When the reaction MoH2(EtCp)2* → MoH2(EtCp)* + (EtCp)* on Mo(110) precovered with 9.1 CO per nm² (slab area 1.75 × 10⁻¹⁴ cm² per cell) is calculated with harmonic transition-state theory on RPBE//rev-vdW-DF2 (remark: an adsorbate's ring lies on the surface, and has nearly left its metal; an adsorbed state may be short-lived; the barrier may be far too high, as the path may not begin at the reactant's lowest pose; the barrier may be far too high, as the top wasn't joined to the reactant; no saddle, as the path falls straight to the products; may be too fast, as any rise to the separated fragments isn't counted; the reactant is unbound in this method, so this means little), the log10(k_f/s⁻¹) at 200 °C is 2.2, the log10(k_f/s⁻¹) at 300 °C is 4.0 and the log10(k_f/s⁻¹) at 400 °C is 5.2.

When the reaction H2* → 2 H* on Ir(211) precovered with 14.6 F per nm² (1.09 nm² cell) is calculated with harmonic transition-state theory on rev-vdW-DF2 (remark: this method missed its lab check on clean surfaces' barriers; the layer has a lower arrangement that the search missed; the layer rearranges into a higher form than its reference, and a lower one may exist; getting through the layer probably has a higher barrier), the log10(k_f/s⁻¹) at 200 °C is 8.0, the log10(k_f/s⁻¹) at 300 °C is 8.3, the log10(k_f/s⁻¹) at 400 °C is 8.5 and the base-10 logarithm of the reaction probability per incident gas molecule at 300 °C, if not blocked by the layer is -3.1.

When CH2N* → CH2* + N* on D0₂₃-ZrAl3(110), Al-terminated is calculated with harmonic transition-state theory on RPBE//rev-vdW-DF2, the log10(k_f/s⁻¹) at 200 °C is -0.7, the log10(k_f/s⁻¹) at 300 °C is 1.8, the log10(k_f/s⁻¹) at 400 °C is 3.5 and the log10 of the site-normalized backward rate constant in s⁻¹ at unit coverages, 300 °C is -4.8.

When Si3H8* → SiH3SiHSiH3* + H* on Co/Si-terminated CoSi(100) with 3.4 preadsorbed CH2CHCH2 per nm² (slab area 1.17 × 10⁻¹⁴ cm² per cell) is calculated with harmonic transition-state theory on r2SCAN+rVV10//rev-vdW-DF2 (remark: the same calculation in rev-vdW-DF2 missed its lab check on clean surfaces' barriers; the layer rearranges into a higher form than its reference, and a lower one may exist; it may split as it lands; the slab's lower magnetic state isn't used), the log10(k_f/s⁻¹) at 200 °C is 8.0, the log10(k_f/s⁻¹) at 300 °C is 8.7 and the log10(k_f/s⁻¹) at 400 °C is 9.2.

When NH* dissociation to H* and N* on the Al/Ru-terminated RuAl(110) surface is calculated with harmonic transition-state theory on optB88-vdW//rev-vdW-DF2 (remark: the same calculation in rev-vdW-DF2 missed its lab check on barriers), the log10(k_f/s⁻¹) at 200 °C is 1.2, the log10(k_f/s⁻¹) at 300 °C is 3.4, the log10(k_f/s⁻¹) at 400 °C is 4.9 and the log10 of the site-normalized backward rate constant in s⁻¹ at unit coverages, 300 °C is 1.4.

We ran harmonic transition-state theory on RPBE//rev-vdW-DF2 on H abstraction from N2H4* to give NH2NH* and H* on Ru(10-15) bearing 1.8 PhEt per nm² (1.69 nm² cell, PhEt: ethylbenzene) and found that its log10(k_f/s⁻¹) at 200 °C is 7.8, its log10(k_f/s⁻¹) at 300 °C is 8.8, its log10(k_f/s⁻¹) at 400 °C is 9.5 and its log10 of the site-normalized backward rate constant in s⁻¹ at unit coverages, 300 °C is 4.5.

When the reaction RhH(PF3)4* → Rh(PF3)4* + H* on Rh(111) precovered with 5.7 NH per nm² (1.57 nm² cell) is calculated with harmonic transition-state theory on rev-vdW-DF2 (remark: this method missed its lab check on clean surfaces' barriers; an adsorbed state may be short-lived; may be too fast, as any rise to the separated fragments isn't counted), the log10(k_f/s⁻¹) at 200 °C is 12.3, the log10(k_f/s⁻¹) at 300 °C is 12.5 and the log10(k_f/s⁻¹) at 400 °C is 12.6.

We ran harmonic transition-state theory on rev-vdW-DF2 on the reaction Al(CH3CH(CH2)CH3)3I* → Al(CH3CH(CH2)CH3)2I* + CH3CH(CH2)CH3* on Al/Cu-terminated θ-CuAl2(101) (remark: this method missed its lab check on barriers; an earlier saddle may be higher; only an estimate, as no saddle converged) and found that its log10(k_f/s⁻¹) at 200 °C is 8.7, its log10(k_f/s⁻¹) at 300 °C is 9.3, its log10(k_f/s⁻¹) at 400 °C is 9.8 and its log10 of the site-normalized backward rate constant in s⁻¹ at unit coverages, 300 °C is 3.8.